First-principles data

Ti$_4$C$_3$N (space group Pm$\bar{3}$m, No. 221), (001) plane strained biaxially by -0.8% by DFT (PBE) => calculated band gap 0.00 eV
Na4Br3Cl (space group Pm-3m), +2% biaxial strain in the (001) plane, other dimensions held by SCAN => electron effective mass 0.35 electron masses
ordered ZnGe$_{0.25}$Si$_{0.75}$N$_2$ (space group P$\bar{4}$, No. 81), (110) plane strained biaxially by +0.8% by DFT (r2SCAN) => volume 10.6 Å³ per atom
NiAg$_2$GeO$_4$ (space group Pc, No. 7) by PBE+U => lattice constant a 5.869 Å, lattice constant b 5.511 Å, lattice constant c 8.919 Å, β of the conventional cell 128.5 °